## Zn_5/c-TaN(100) (clean surface, distorted cubic substrate), adsorbed without reacting with the surface
RPBE results
remark: the same calculation in r2SCAN+rVV10 missed its lab check; a larger cell may hold a lower, longer shape; a soft, vacancy-free slab, unlike the real crystal
E_upright/heaped − E_flat: 0.24 eV

## amorphous In-Ga-Zn oxide (In:Ga:Zn = 10:1:1), In atom (bonded to 5 O; to 6 O without the defect; 3.82 Å from the defect) at interstitial H (charge +1; as a hydroxyl; nearest metals Zn at 2.5 Å, In at 2.8 Å, In at 2.9 Å, In at 3.0 Å and In at 3.0 Å)
LAK on r2SCAN geometries results
remark: such values missed their lab check, which had only other elements; a learned potential made the glass; the structure isn't a minimum in HSE06; includes a lasting rearrangement of the glass; the sign means little, as η is near 1
¹¹⁵In nuclear quadrupole coupling constant (C_Q): -265 MHz

## reaction Rh(acac)(cod)* → Rh(cod)* + acac* on Rh(211) precovered with 11.2 H per nm², 1.78 nm² cell, acac: acetylacetonate, cod: 1,5-cyclooctadiene
r2SCAN+rVV10//rev-vdW-DF2 results
remark: the same calculation in rev-vdW-DF2 missed its lab check on clean surfaces' barriers; any barrier to entering the layer is left out; only an estimate, as no saddle converged; the slab's lower magnetic state isn't used
ETS − E(gas-phase reactant): -2.56 eV

## rearranged form of amorphous HfO2 with F, then modified (added HF: 3.3 per nm²), recoil ejection of OH from the surface, kick along the outward normal to the group OH as a whole, which has 3 O-Hf bonds to the surface and whose O lies 3.07 Å below the highest atom, 1.19 nm² cell at 0 K
RPBE on r2SCAN geometries results
remark: not checked against measurements; a learned potential made the glass
energy to remove a neutral OH fragment to infinity without any relaxation: 6.02 eV

## Mo replacing Ti at the coherent interface between C54-TiSi2(001) and O-terminated α-quartz SiO2(0001), most stable solute position, coverage one atom per 0.59 nm², 1:1 matching of surface cells, rotation 0.1°, SiO2 strain -2.9% and -3.4%, lattice setting a ≤ b ≤ c
DFT (r2SCAN) results
remark: an idealized interface, with no sites tried inside the SiO2
minimum Mo-Si distance from the solute: 2.53 Å
minimum Mo-Ti distance from the solute: 3.14 Å
Bader charge of solute Mo: 0.19 e
V_Voronoi of the Mo solute: 14.0 Å^3

## HfSi2 (Cmcm), cleavage on the (100) plane, C49 structure, axes c < a < b, a cut that shares one atomic plane's atoms between the two sides, with 1 Hf and 1 Si per cell outermost on one side and 1 Hf and 3 Si per cell on the other
PBEsol on rescaled r2SCAN geometries results
remark: not checked against measurements; may be of another magnetic state; this cut was chosen for its relaxed work, and a flat one may break fewer bonds
rigid decohesion energy (sum over both surfaces, no relaxation): 4.65 J m⁻²
ideal cleavage strength (rigid separation, estimated at the opening where the r2SCAN stress peaks): 27.9 GPa

## gaseous SnH2(vinyl), name: dihydrido(vinyl)tin
binary-encounter-Bethe (BEB) theory on G0W0 levels//ωB97X-D3(BJ) results
remark: not checked against measurements
⟨σ_ion v⟩ for Maxwellian electrons at kT_e = 2 eV: 5.8e-16 m³/s
⟨σ_ion v⟩ for Maxwellian electrons at kT_e = 3 eV: 3.7e-15 m³/s
⟨σ_ion v⟩ for Maxwellian electrons at kT_e = 5 eV: 2e-14 m³/s
⟨σ_ion v⟩ for Maxwellian electrons at kT_e = 10 eV: 8.9e-14 m³/s

## α-aluminium oxide (R-3c), V_Al–Hf_Al pair, charge -1, spin 1/2, about C1 symmetry, nucleus: Hf with 6 O at 1.89 to 2.23 Å, part of the defect, 7.06 Å from the atom with the most spin
hybrid DFT (HSE06) results
remark: the isotropic part lacks core polarization
isotropic hyperfine coupling constant of ¹⁷⁷Hf: -0.08 MHz
dipolar ¹⁷⁷Hf hyperfine coupling constant T (A∥ = a_iso + 2T): 0.03 MHz